DFT results

Formula; Symmetry; Case; Method; Remark; Result
BaCdAsF; P4/nmm; -; PET-MAD-S 1.6 (machine-learned potential); -; atomic volume 23.5 Å³/atom
KMg₄PAs₂; P4/mmm, No. 123; at 2 GPa; PET-OMAD-S (machine-learned potential); -; atomic volume 22.6 Å³/atom
Cr₂NiCu; P4/mmm, No. 123; on the lattice of Cr2PtCu; HSE12; -; "D(E) averaged from about 0.4 eV below to about 0.4 eV above E_F 0.446 states/eV per atom; maximum spin magnetic moment on a single atom 3.926 μB"
W₄MoGe₃; I4/mcm, No. 140; on the lattice of Nb4MoGe3; GGA-PBEsol; -; bulk elastic modulus 177 GPa
WAg; Pm-3m; at 9 GPa; GGA-PBEsol; without LO-TO splitting; ω_max(Γ) 173 cm-1
TaWIrPt5; Amm2; -; PET-OMat-S (machine-learned potential); -; ΔE_f -0.46 eV per atom
Ca2Se3; P-1; -; r²SCAN; -; calculated band gap 1.17 eV
Fe₃CoNi₁₂; P4/mmm, No. 123; -; GGA-PBEsol; -; "D(E) averaged from about 0.4 eV below to about 0.4 eV above E_F 1.033 states/eV per atom; spin polarisation of the electronic states near the Fermi level -65.52 %; maximum spin magnetic moment on a single atom 2.824 μB"
WNi₄Ag₃; I4/mmm, No. 139; on the lattice of WPt4Ag3; r²SCAN; -; "nearest-neighbor distance averaged over all atoms 2.675 Å; mean bond length between the Ni site and its 12 nearest neighbours 2.835 Å"
C₆H₁₈N₈O₆S₂; P1̄, No. 2; -; rVV10; -; "modulus of rigidity (Hill average) 9.93 GPa; Hill Young's modulus E_H 26.17 GPa; Poisson's ratio (Voigt–Reuss–Hill average) 0.317"
diiron silicide; P4/mmm, No. 123; spins alternating (110) planes; GGA-PBEsol; -; magnetic moment per atom 0.00 μB per atom
Zr₂OsCo; R3̄m, No. 166; -3% biaxial strain in the (110) plane; PBEsol+DMFT; not the ground state; "largest long-lived d-shell local moment in the paramagnetic state 0.627 μB; maximum equal-time d-shell moment 1.521 μB; quasiparticle mass enhancement factor m*/m_b 1.821"
Ag₃In₂; P3̄m1, No. 164; -; r²SCAN; -; lowest ω_opt(Γ) (< 0 if imaginary) 51.59 cm-1
MgZn₃Hg₂S₆; P1, No. 1; -; r²SCAN; -; "m_h* (harmonic average over directions) 0.438 m_0; modulus of rigidity (Hill average) 24.49 GPa; Hill Young's modulus E_H 65.58 GPa; Poisson's ratio (Voigt–Reuss–Hill average) 0.339; polycrystalline P-wave velocity 4.431 km/s"
Ga₂S₂Te; I4₁md, No. 109; +1% uniaxial strain along [100]; WC; -; calculated E_g^dir 2.072 eV
VCu8; I4/mmm; +1.5% uniaxial strain along [001]; HSE; not the ground state; magnetic moment per atom 0.34 μB per atom